Computed values

| compound | system | theory | remark | band position (harmonic approximation) [cm^-1] |
|---|---|---|---|---|
| Ru(0001), with a quarter layer of O in hcp hollows (2×2) | gain peak (mostly the C-H stretch of CH3 bonded to N; the 2nd highest in wavenumber of 3 such) in the infrared difference spectrum (after less before, reacting groups only, field normal to the surface, 20 cm-1 line width) of the step Hf(NMe2)4 → Hf(NMe2)3* + NMe2*, 1.0 nm² cell | r2SCAN+rVV10 | such values missed their lab check in r2SCAN+rVV10; the product may have lower forms | 2829 |